DFT results

compound; space group; case; functional; remark; result; measured
InScO3; R32; -; MACE-MPA-0 (machine-learned potential); -; compression modulus 160 GPa; -
Y2Ge2Te5; P-3m1; P-3m1-type order, 43% pairs of dissimilar atoms; r2SCAN+rVV10; doubtful; electronic density of states near the Fermi level (within about 0.4 eV) 0.169 states/eV per atom; -
Au2Cs2Br5F; Fmm2; -; PBE; -; cell volume per atom 35.7 Å3/atom; -
fluorite CdF2; Fm-3m; -2.4% biaxial strain in the (001) plane; GW (G0W0@PBE); -; calculated bandgap energy 5.66 eV; unstrained CdF2 (Fm-3m): band gap = 8.0 eV (approximate)
TiC; P63/mmc; -; PBEsol; -; electronic density of states near the Fermi level (within about 0.2 eV) 0.133 states/eV per atom; -
FeCrB8; C2/m; -; PET-OMat-S (machine-learned potential); -; cell volume per atom 7.4 Å3/atom; -
PbSn4Ge3; Pm; -; PBE; -; formation enthalpy 0.08 eV/atom; -
NiPtMnFe; Pmmm; -; PET-OMat-S (machine-learned potential); not the ground state; compression modulus 110 GPa; -
CuAu-I ordered GaInAs2; P-4m2; -1.5% [110] uniaxial strain; PBE; -; mean transverse strain ε_trans 0.510 %; -
Ru2Mg3; P4132; -; PBE; -; electronic density of states near the Fermi level (within about 0.4 eV) 0.527 states/eV per atom; -
D022 Al3Ti; -; -; PBEsol; -; "resistivity–mean free path product in the basal plane 14.02 10⁻¹⁶ Ω m²; bulk resistivity × MFP, c direction 14.75 10⁻¹⁶ Ω m²"; -
In2PSb; P3m1; -; PBE+D3(BJ); -; cell volume per atom 29.9 Å3/atom; -
CrSi; F-43m; -; PBE; -; formation enthalpy 1.03 eV/atom; CrSi (P213): formation enthalpy = -53.3 kJ/mol, or -0.276 eV/atom (298 K, Knudsen effusion mass spectrometry)
Ni2GaSb; Pmn21; +3.6% biaxial strain in the (001) plane, other dimensions held; PBE; -; "electronic density of states near the Fermi level (within about 0.2 eV) 0.423 states/eV per atom; E_strain 30.06 meV/atom; average in-plane normal stress (+ tensile, − compressive) 7.691 GPa"; -
ZrTa2Si6; C222; -; MACE-MPA-0 (machine-learned potential); -; "GH 128.2 GPa; Hill Young's modulus EH 319.2 GPa"; -
HfZrPdPtSi2; Pmc21; +0.8% biaxial strain in the (010) plane; PBEsol; -; calculated bandgap energy 0.00 eV; -